First-principles data

1. CaZn4Se4S in Imm2, #44: a calculation of effective masses (r2SCAN on HSE06's structure, without spin-orbit coupling) (remark: or more) hole mass in the heaviest direction 50 mₑ
2. Mg4As2Te in R-3m: r2SCAN+rVV10 density 3.96 g/cm³, cohesive energy 3.10 eV/atom
3. Li2MgGa3 in R-3m, #166: r²SCAN calculated band gap 0.0 eV
4. Li3P (trilithium phosphide) in P6/mmm, #191: LDA depth of absorption at 30.4 nm by TDDFT 844.8 nm, depth of absorption at 58.4 nm by TDDFT 93.1 nm, reflectance at 30.4 nm by TDDFT 0.02 %, reflectance at 58.4 nm by TDDFT 1.1 %, depth of absorption at 30.4 nm over that at 58.4 nm 9.1
5. BaAu4In4 in I422, #97: r²SCAN formation energy -0.4 eV per atom
6. rock-salt HfC in Fm-3m: PBEsol phonon-limited resistivity at 300 K along the best direction 13.35 μΩ cm, ratio of the highest to the lowest resistivity by direction 1.00, phonon-limited resistivity at 77 K by Ziman's formula 1.00 μΩ cm, rise of the phonon-limited resistivity with temperature at 300 K 0.51 % per K, Drude lifetime of the electrons at 300 K 29.1 fs, plasma energy in PBEsol 3.55 eV
7. TlLuF6 in R-3, #148: r²SCAN density 6.03 g/cm³, energy above competing phases 67 meV/atom, cohesive energy 4.59 eV/atom
8. CuTiSe2 in P3m1: r²SCAN density 5.69 g/cm³, energy above competing phases 136 meV/atom, cohesive energy 4.25 eV/atom, states at Fermi level 0.11 per eV per atom
9. brannerite-type zinc metavanadate in C2/m, #12: r2SCAN, of the electrons alone birefringence 0.314, refractive index 2.372
10. CdP2 (cadmium diphosphide) in I4122, #98: r2SCAN+rVV10 mean mass of the heavier carrier 0.56 mₑ
11. YVGe3 in P63/mmc, #194: PBE lowest plasma frequency of any direction 2.44 eV, highest plasma frequency of any direction 2.80 eV, root-mean-square Fermi velocity 3.63 10⁵ m/s, resistivity times mean free path 29.3 10⁻¹⁶ Ω m², resistivity times mean free path, along the best axis 24.4 10⁻¹⁶ Ω m², resistivity times mean free path, along the worst axis 32.6 10⁻¹⁶ Ω m²
12. CaMgPH in P4/nmm, #129: r²SCAN net magnetic moment 0.0 μB per atom